{"compound": "aqueous-phase [In(H3SiO4)2(H2O)5]+", "system": "pentagonal bipyramidal, singlet, ligand bound by 2 O, protonated at O ×6; ligand, in any protonation state: silicate", "method": "ωB97M-V/SMD//B3LYP-D4 with no outer waters", "lowest Wiberg bond order from In to the ligand's O": 0.49, "highest Wiberg bond order from In to the ligand's O": 0.50, "lowest Wiberg bond order from In to water": 0.21, "highest Wiberg bond order from In to water": 0.24}